First-principles data

SG4 predicts that Sc8In2AlGa (Imm2) (remark: doubtful: it includes the strain energy of another functional's geometry) has an enthalpy of mixing ΔH_mix from the P-6m2 end members Sc₄InAl and Sc₄InGa of -1.605 meV atom⁻¹.